DFT results

Task: estimate the B3LYP+SOC result for MgHgTeSe (space group Pmm2).
Answer: volume 32.4 Å³ per atom

Q: What does rVV10 give for AlMn2Mo (space group No. 225) (biaxially strained by -4.5% in the (001) plane, cell otherwise fixed)?
A: The electronic density of states near the Fermi level (within about 0.2 eV) is 0.813 states/eV per atom, the Fermi velocity averaged over the Fermi surface is 2.450 10⁵ m/s, the spin polarisation of the electronic states near the Fermi level is -58.88 %, the maximum spin magnetic moment on a single atom is 0.583 Bohr magnetons, the strain energy E_s is 92.66 meV/atom and the average of the two in-plane principal stresses (tension taken as positive) is -28.05 GPa.

Task: estimate the DFT-r2SCAN result for CuCaAs (space group No. 194).
Answer: formation energy -0.95 eV atom⁻¹

Task: estimate the DFT-r2SCAN result for NbIr3 (space group P63/mmc) (on the lattice of WIr3).
Answer: softest optical mode frequency at q = 0 (negative if unstable) 118.6 cm-1

Q: What does DFT-HSE06 give for Be2Cd4STe5 (space group No. 156) (remark: doubtful: it includes the strain energy of another functional's geometry)?
A: The formation energy is -0.45 eV atom⁻¹.

Q: What does SevenNet-l3i5 (machine-learned potential) give for TiSiC2 (space group No. 160) ((0001)-plane biaxial strain: -1%)?
A: The volume is 11.6 Å³ per atom.

Task: estimate the SOGGA result for HfZr3N4 (space group Pm-3m).
Answer: compression modulus 280 GPa

Q: What does optB88-vdW give for Pt4S3Se2Te3 (space group No. 156) (remark: doubtful)?
A: The electronic density of states near the Fermi level (within about 0.4 eV) is 0.590 states/eV per atom.

Q: What does PET-OMat-S (machine-learned potential) give for B5PAs2Sb2 (space group No. 44)?
A: The volume is 15.2 Å³ per atom.

Task: estimate the MACE-MPA-0 (machine-learned potential) result for TaScSr2O6 (space group No. 123).
Answer: volume 13.7 Å³ per atom

Task: estimate the DFT-r2SCAN result for AuAgSe2 (space group No. 12).
Answer: softest optical mode frequency at q = 0 (negative if unstable) 40.76 cm-1

Task: estimate the PBEsol+SOC result for Sn2TiMg5 (space group No. 21).
Answer: electronic density of states near the Fermi level (within about 0.2 eV) 0.610 states/eV per atom, maximum spin magnetic moment on a single atom 0.777 Bohr magnetons and maximum on-site orbital magnetic moment (absolute value) 0.023 Bohr magnetons

Task: estimate the B1WC result for SrSeO4 (space group No. 88) ((001)-plane biaxial strain: -1.5%).
Answer: calculated minimum direct band gap 5.643 eV

Task: estimate the SevenNet-0 (machine-learned potential) result for Sc6Al2CO (space group Fm-3m).
Answer: softest optical mode frequency at q = 0 (negative if unstable) 68.27 cm-1

Task: estimate the HSEsol result for GaPSiTe (space group No. 156).
Answer: calculated energy gap 0.69 eV

Q: What does PET-OMat-S (machine-learned potential) give for zinc-blende MgSe (space group F-43m)?
A: The volume is 27.0 Å³ per atom.